Q: What does r2SCAN give for a free-standing 1.12 nm thick (101) film of CuAl2 (I4/mcm) (18 atomic layers, both faces Al-terminated and cut 0.34 Å above the next Cu layer, with 4.3 H atoms/nm² adsorbed in an ordered layer on the top face, 300 K, current along [1-1-1]) (remark: not checked against measurements)?
A: The ballistic conductance divided by width (G_b/W) is 6.87 G₀/nm, the ballistic conductance per unit area is 0.474 ×10¹⁵ S/m², the ballistic conductance per unit area normalised by its bulk value is 0.496 and the conductivity ratio σ/σ_bulk assuming equal, constant relaxation times is 0.319.